Relaxed structures from a DFT study of interstitial H in amorphous In-Ga-Zn oxide (In:Ga:Zn = 1:2:1)

They can include metastable forms and reference structures, such as a clean host or a free molecule. Learned potentials proposed many of the starting structures, and made any amorphous part.

A periodic cell (Ga36HIn18O99Zn18, charge -1), relaxed in r2SCAN:
172
Lattice="13.0268 0 0 0 13.0268 0 0 0 13.0268" pbc="T T T"
O 12.886 3.71 0.001
Ga 3.374 8.344 0.101
Ga 10.363 8.187 0.244
O 8.445 12.873 0.195
O 8.168 5.432 0.422
O 7.098 2.542 0.63
O 4.871 9.208 0.645
O 10.195 10.017 0.618
Ga 8.665 1.532 0.757
O 12.359 8.507 0.775
Ga 11.976 10.376 0.816
Ga 11.378 3.046 0.879
O 2.638 4.378 0.986
Ga 1.698 5.924 1.037
O 0.3 11.675 0.989
Zn 8.745 11.22 1.145
O 1.705 1.286 1.306
O 4.319 2.329 1.445
O 3.033 7.168 1.545
Ga 0.021 0.459 1.582
O 7.4 9.823 1.688
O 10.846 4.606 1.784
O 9.72 7.337 1.813
O 11.513 1.498 1.887
Ga 9.255 5.518 1.87
Ga 3.919 4.057 2.206
O 5.705 4.502 2.282
In 3.418 0.548 2.417
O 0.582 6.254 2.423
Zn 5.668 8.868 2.385
O 8.534 1.597 2.61
In 6.443 2.329 2.615
Ga 8.423 8.497 2.559
Zn 12.691 8.086 2.703
O 6.946 7.417 2.759
O 11.977 10.155 2.818
O 2.998 11.59 2.816
O 5.502 0.403 2.986
In 0.929 11.038 3.04
O 9.451 11.703 2.987
O 0.113 3.228 3.241
O 1.339 9.004 3.249
Ga 6.602 5.718 3.34
Ga 2.679 7.792 3.262
O 0.27 0.012 3.442
O 8.305 4.919 3.354
In 12.207 5.072 3.374
O 4.226 8.712 3.605
Ga 9.18 0.309 3.75
Zn 11.693 2.023 3.795
Ga 10.492 10.446 3.863
O 3.356 3.972 3.99
Zn 1.692 2.953 4.137
O 9.412 8.926 4.07
O 2.867 1.304 4.309
O 11.96 7.038 4.324
O 6.115 2.771 4.636
In 3.479 10.378 4.559
Ga 6.035 12.643 4.55
O 10.996 3.872 4.694
O 10.651 0.721 4.773
O 5.559 6.075 4.784
O 7.751 0.251 4.938
O 2.291 6.862 4.855
O 5.513 10.935 4.852
Zn 4.315 2.375 5.126
Ga 9.299 4.724 5.066
Zn 3.676 5.489 5.113
Zn 10.024 7.236 5.207
O 1.591 11.149 5.163
In 1.29 0.23 5.327
Ga 0.452 6.977 5.476
O 11.095 10.905 5.555
Ga 7.215 1.867 5.843
O 8.577 3.152 5.814
O 0.863 2.336 5.93
O 5.47 0.556 6.075
Zn 12.256 3.59 6.146
O 0.325 5.291 6.195
Ga 11.134 0.004 6.425
O 3.665 9.264 6.423
Ga 5.895 6.533 6.514
O 0.326 8.452 6.505
In 0.144 10.484 6.634
In 5.947 9.995 6.664
O 12.898 12.6 6.806
O 9.549 8.162 6.926
O 4.237 5.83 7.022
O 3.884 2.513 7.055
O 7.403 5.614 7.103
H 8.102 6.291 7.079
Zn 3.032 7.47 7.084
In 9.838 10.199 7.115
O 7.779 10.913 7.057
O 11.166 1.741 7.231
O 2.532 0.304 7.257
Ga 1.994 2.296 7.414
Zn 9.396 2.502 7.425
O 6.204 8.097 7.387
Ga 4.334 0.67 7.473
O 7.689 1.292 7.64
O 9.971 12.275 7.684
Ga 8.147 12.534 7.911
O 12.209 3.956 8.139
Ga 0.679 5.173 8.098
O 2.117 3.955 8.201
O 1.561 6.808 8.157
Ga 3.308 9.939 8.166
O 11.784 9.892 8.22
O 4.851 10.973 8.194
Zn 4.18 4.255 8.282
O 1.655 10.659 8.264
Zn 12.955 8.111 8.486
O 11.514 6.753 8.627
Ga 12.213 2.173 8.691
Ga 9.964 7.704 8.666
O 9.216 3.751 8.839
O 0.941 1.679 8.908
O 5.897 3.495 8.944
Zn 10.746 5.018 8.993
O 3.639 8.336 9.048
In 1.393 12.605 8.97
O 4.782 0.513 9.226
In 7.4 4.936 9.165
Zn 5.556 7.973 9.332
O 8.843 6.534 9.527
O 9.672 9.347 9.64
O 7.556 12.244 9.634
Zn 6.003 11.093 9.731
In 6.426 1.706 9.825
O 12.713 12.313 10.038
O 3.514 5.117 10.051
O 0.705 5.152 10.114
In 11.429 10.651 10.135
O 11.311 1.881 10.235
Zn 2.066 3.768 10.233
O 6.109 6.319 10.152
In 2.248 6.955 10.19
O 0.577 8.207 10.366
O 6.517 9.266 10.447
In 9.552 2.891 10.83
O 8.134 1.374 10.919
Ga 8.33 9.222 10.89
O 2.39 12.425 10.911
O 10.697 4.649 10.964
Ga 4.125 12.997 10.979
O 10.358 12.256 11.14
Ga 11.811 0.399 11.193
O 7.872 4.258 11.175
Ga 4.776 5.718 11.221
Ga 8.52 12.556 11.326
O 5.167 11.581 11.452
O 5.009 1.468 11.622
In 9.155 6.077 11.586
In 12.464 5.429 11.73
O 2.503 2.682 11.759
O 3.763 7.181 11.752
O 12.53 10.25 11.903
O 8.076 10.771 11.911
O 11.059 6.948 12.111
Zn 1.315 11.253 12.087
O 8.681 8.041 12.231
Ga 0.391 8.474 12.188
O 5.206 4.347 12.407
O 1.028 6.611 12.497
O 12.851 0.961 12.588
Ga 4.181 2.761 12.617
In 6.214 10.178 12.572
O 1.973 9.426 12.665
Ga 7.023 4.144 12.824
Ga 1.12 2.332 12.899
O 9.92 2.543 12.909

A periodic cell (Ga36HIn18O99Zn18, charge -1), relaxed in HSE06:
172
Lattice="13.0268 0 0 0 13.0268 0 0 0 13.0268" pbc="T T T"
Ga 3.377 8.359 0.095
Ga 10.363 8.181 0.244
O 8.447 12.871 0.172
O 8.178 5.422 0.414
O 7.087 2.544 0.632
O 4.873 9.225 0.628
O 10.206 10.009 0.607
Ga 8.646 1.524 0.741
O 12.361 8.504 0.762
Ga 11.98 10.367 0.816
Ga 11.36 3.039 0.863
O 2.709 4.417 0.988
Ga 1.723 5.934 1.026
O 0.293 11.672 0.999
Zn 8.748 11.209 1.129
O 1.7 1.267 1.281
O 4.303 2.335 1.474
O 3.025 7.201 1.54
Ga 0.025 0.448 1.598
O 7.405 9.821 1.697
O 10.84 4.589 1.787
O 9.713 7.34 1.809
O 11.536 1.51 1.882
Ga 9.264 5.525 1.859
Ga 3.939 4.061 2.247
O 5.723 4.495 2.298
In 3.396 0.549 2.431
O 0.576 6.242 2.387
Zn 5.668 8.876 2.373
O 8.521 1.572 2.59
In 6.433 2.297 2.605
Ga 8.418 8.494 2.559
O 6.941 7.416 2.745
Zn 12.698 8.077 2.693
O 11.98 10.152 2.81
O 2.987 11.599 2.834
O 5.476 0.393 2.984
In 0.927 11.037 3.05
O 9.464 11.693 2.976
O 1.328 9.013 3.24
O 0.133 3.237 3.272
In 12.222 5.068 3.347
Ga 6.614 5.723 3.342
Ga 2.677 7.819 3.255
O 0.291 0.006 3.447
O 8.327 4.952 3.353
O 4.215 8.744 3.59
Ga 9.177 0.291 3.734
Zn 11.686 2.04 3.788
Ga 10.497 10.436 3.854
O 3.372 3.977 4.018
O 9.417 8.919 4.059
Zn 1.705 2.965 4.18
O 2.866 1.303 4.319
O 11.975 7.011 4.321
O 6.127 2.739 4.617
In 3.484 10.388 4.573
Ga 6.015 12.649 4.553
O 11.02 3.887 4.685
O 10.646 0.718 4.753
O 5.576 6.101 4.783
O 2.28 6.863 4.82
O 7.737 0.24 4.901
O 5.502 10.944 4.877
Ga 9.323 4.704 5.045
Zn 4.332 2.356 5.149
Zn 3.685 5.525 5.108
Zn 10.022 7.255 5.23
O 1.599 11.149 5.17
In 1.304 0.225 5.334
Ga 0.461 6.979 5.477
O 11.107 10.886 5.54
Ga 7.248 1.858 5.813
O 8.599 3.146 5.791
O 0.878 2.328 5.95
O 5.449 0.56 6.074
Zn 12.281 3.613 6.145
O 0.35 5.301 6.214
Ga 11.143 0.023 6.409
O 3.665 9.272 6.428
Ga 5.903 6.546 6.516
O 0.325 8.455 6.504
In 0.151 10.483 6.639
In 5.971 10.01 6.673
O 12.9 12.597 6.776
H 8.137 5.932 6.87
O 9.563 8.203 6.93
O 4.24 5.852 7.017
O 7.797 10.925 7.037
O 3.888 2.521 7.076
O 7.304 5.51 7.127
Zn 3.048 7.483 7.128
In 9.859 10.222 7.102
O 11.165 1.753 7.217
O 2.552 0.317 7.292
Ga 1.998 2.284 7.436
Zn 9.38 2.502 7.43
O 6.201 8.11 7.379
Ga 4.356 0.692 7.502
O 7.716 1.279 7.584
O 9.985 12.282 7.651
Ga 8.165 12.54 7.906
O 12.211 3.961 8.14
Ga 0.689 5.17 8.11
O 2.114 3.941 8.227
O 1.558 6.81 8.172
O 11.79 9.909 8.224
Ga 3.32 9.957 8.159
O 4.872 10.968 8.201
Zn 4.168 4.281 8.284
O 1.672 10.682 8.254
Zn 12.931 8.1 8.483
O 11.479 6.765 8.624
Ga 12.2 2.177 8.68
Ga 9.927 7.706 8.66
O 9.205 3.756 8.844
O 0.917 1.664 8.902
O 5.869 3.528 9.009
Zn 10.748 5.019 9.005
In 1.39 12.606 8.979
O 3.637 8.355 9.05
In 7.396 4.948 9.189
O 4.822 0.523 9.254
Zn 5.562 7.99 9.335
O 8.838 6.524 9.542
O 7.636 12.169 9.624
O 9.681 9.335 9.662
Zn 6.025 11.119 9.734
In 6.346 1.8 9.963
O 12.713 12.301 10.034
O 3.498 5.148 10.061
O 0.683 5.162 10.118
In 11.433 10.641 10.137
O 11.283 1.866 10.213
O 6.098 6.328 10.154
In 2.241 6.975 10.194
Zn 2.059 3.802 10.253
O 0.572 8.204 10.371
O 6.519 9.277 10.464
In 9.537 2.884 10.82
O 8.107 1.365 10.893
Ga 8.335 9.227 10.904
O 2.391 12.431 10.911
O 10.694 4.632 10.97
Ga 4.117 13.008 10.991
O 10.357 12.243 11.123
Ga 11.798 0.389 11.167
O 7.862 4.243 11.185
Ga 4.768 5.734 11.223
Ga 8.523 12.541 11.31
O 5.19 11.621 11.456
In 9.166 6.065 11.588
O 4.938 1.506 11.657
In 12.462 5.417 11.74
O 2.468 2.711 11.778
O 3.755 7.196 11.75
O 12.53 10.247 11.9
O 8.066 10.762 11.935
Zn 1.306 11.255 12.092
O 11.054 6.897 12.16
O 8.703 8.028 12.217
Ga 0.398 8.474 12.189
O 5.202 4.358 12.403
O 1.028 6.602 12.493
O 12.829 0.935 12.57
In 6.199 10.189 12.552
Ga 4.121 2.815 12.667
O 1.975 9.429 12.654
Ga 7.014 4.15 12.835
Ga 1.078 2.289 12.873
O 9.908 2.526 12.897
O 12.871 3.688 13.016
